{"compound": "Al3Se4", "space_group": "R-3m", "method": "r2SCAN+rVV10, for the best-conducting or the mean polarisation", "photon energy at which the interband ε2 reaches 1 for the best-conducting or the mean polarization [eV]": 0.94, "lowest plasmon excitation energy (polarization-averaged or polarized along the best-conducting direction) [eV]": 1.56}
{"compound": "monoclinic SiO2 (silicon dioxide)", "space_group": "P2_1, monoclinic", "measured": "SiO2 (phase not stated): density = 2.65 g/cm³ (crystalline); SiO2 (quartz, P3121): cohesive energy = 1851 kJ/mol (0 K)", "method": "DFT (r2SCAN)", "mass per unit volume [g/cc]": 2.04, "energy relative to competing phases [meV atom⁻¹]": 12, "E_coh [eV/atom]": 6.46}
{"compound": "monoclinic CuAlGeSiN4", "space_group": "Pc, monoclinic", "method": "r2SCAN+rVV10", "lowest optical phonon frequency ω_opt(Γ) [1/cm]": 106, "highest Γ-point phonon frequency including LO–TO splitting [1/cm]": 969}
{"compound": "monoclinic DyBiSbAsSe6", "space_group": "P2_1/m, monoclinic", "method": "r2SCAN+rVV10", "remark": "4f levels left out", "calculated bandgap energy [eV]": 0.43}
{"compound": "rhombohedral Hf2Zr6C3", "space_group": "R-3m, rhombohedral", "method": "DFT (r2SCAN)", "signed spin polarisation of the current (majority +, minority −) [%]": 0.00, "minimum plasma frequency over all directions [eV]": 1.87, "ħω_p (largest principal component) [eV]": 3.42, "ρλ [10⁻¹⁶ Ω m²]": 21.4, "ρ0λ along the optimal transport axis [10⁻¹⁶ Ω m²]": 16.5, "ρ × λ (worst-case axis) [10⁻¹⁶ Ω m²]": 51.4}
{"compound": "tetragonal RaGeAs2", "space_group": "I-42d, tetragonal", "system": "temperature: 300", "method": "r2SCAN+rVV10", "lattice thermal conductivity along the c axis at 300 K (BTE, r2SCAN) [W/(m K)]": 0.69}
{"compound": "cubic BaMg(TeO3)2", "space_group": "Pa-3, cubic", "system": "(100)-oriented surface", "method": "DFT (r2SCAN)", "ionization potential (IP) [eV]": 5.49}
{"compound": "Y3ScSi4O14", "space_group": "P2", "method": "DFT (r2SCAN)", "mass per unit volume [g/cc]": 3.88, "energy relative to competing phases [meV atom⁻¹]": 4, "E_coh [eV/atom]": 6.89}
{"compound": "orthorhombic Rb4Sr3Bi(CO3)4SF3", "space_group": "Pmm2, orthorhombic", "system": "(010)-oriented surface", "method": "r2SCAN+rVV10", "surface energy [J/m2]": 0.28}
{"compound": "fluorite-type PtSn2", "system": "(110)-oriented surface", "method": "DFT (r2SCAN)", "surface energy [J/m2]": 0.65}
{"compound": "chalcopyrite BeGeP2", "method": "an optimally tuned hybrid (PBE-based, with a spin-orbit correction)", "calculated difference between the minimum direct gap and the fundamental gap with the optimally tuned hybrid functional [eV]": 0.33}
{"compound": "Cs6ZnTl6Sn6", "space_group": "R-3", "method": "DFT-PBEsol", "mass per unit volume [g/cc]": 6.17, "energy relative to competing phases [meV atom⁻¹]": 13}
{"compound": "orthorhombic AlN (aluminum nitride)", "space_group": "Pbam, orthorhombic", "measured": "AlN (wurtzite, P63mc): formation enthalpy = -318.4 kJ/mol (300 K)", "method": "DFT (r2SCAN)", "enthalpy of formation [eV/atom]": -1.62}
{"compound": "PdIBr", "space_group": "P212121", "method": "an optimally tuned hybrid (PBE-based)", "tuned SR EXX fraction [%]": 37.4, "spread of the WF selected for tuning [Å²]": 2.30}
{"compound": "cubic In3GeO6", "space_group": "Ia-3, cubic", "system": "(100)-oriented surface", "method": "r2SCAN+rVV10", "remark": "perhaps lowered by a distortion", "surface energy [J/m2]": 0.57}
{"compound": "rhombohedral LiY3MgAs4", "space_group": "R3m, rhombohedral", "system": "temperature: 300, mass of: Y, mass: 45.0", "method": "Boltzmann equation in r2SCAN+rVV10, with Y's mass set to 45", "average lattice thermal conductivity at 300 K (BTE, r2SCAN) with the atomic mass of one element changed [W/(m K)]": 11.69, "largest principal value of the r2SCAN BTE lattice thermal conductivity tensor at 300 K with the mass of one element artificially altered [W/(m K)]": 12.59, "r2SCAN BTE phonon thermal conductivity κph in the direction of poorest heat conduction at 300 K, with one element assigned a different mass [W/(m K)]": 9.88, "κ_lat anisotropy ratio (max/min) at 300 K from the r2SCAN phonon BTE with mass substitution on a single element": 1.27, "isotopically pure average lattice thermal conductivity at 300 K (r2SCAN, BTE, one element's mass changed) [W/(m K)]": 11.73, "mean phonon Γ/ω at 300 K (r2SCAN BTE, atomic mass of one species altered) [%]": 0.70}
{"compound": "trigonal LiSc7B8O4", "space_group": "P-3m1, trigonal", "system": "(0001)-oriented surface", "method": "DFT (r2SCAN)", "surface energy [J/m2]": 0.86}
{"compound": "BeHfO3", "space_group": "R-3c", "method": "DFT (r2SCAN)", "absolute ratio of negative- to positive-Grüneisen mode contributions to thermal expansion at 300 K, calculated with r²SCAN [%]": 13, "direction-averaged CLTE at 300 K (full QHA with r2SCAN) [10⁻⁶/K]": 2.7}
{"compound": "orthorhombic TiP2O7 (titanium(IV) pyrophosphate)", "space_group": "Fdd2, orthorhombic", "method": "r2SCAN+rVV10", "magnetic moment [μ_B/atom]": 0.00}
{"compound": "triclinic Hg4As3P5", "space_group": "P1, triclinic", "method": "phonons at Γ and the response to a field (r2SCAN+rVV10)", "AMSET input static dielectric constant ε0": 17.1, "effective PO phonon energy ħω_PO [meV]": 11}
{"compound": "monoclinic Cu2MgTiO4", "space_group": "C2/m, monoclinic", "method": "r2SCAN+U", "magnetic moment [μ_B/atom]": 0.00}
{"compound": "rhombohedral HfMoC2", "space_group": "R-3m, rhombohedral", "method": "DFT (r2SCAN)", "enthalpy of formation [eV/atom]": -0.52}
{"compound": "monoclinic Na2CuAsS4", "space_group": "C2, monoclinic", "method": "DFT (r2SCAN)", "magnetic moment [μ_B/atom]": 0.00}
{"compound": "monoclinic CuAsTe", "space_group": "C2/c, monoclinic", "system": "(112)-oriented surface", "method": "r2SCAN+rVV10", "surface energy [J/m2]": 0.46}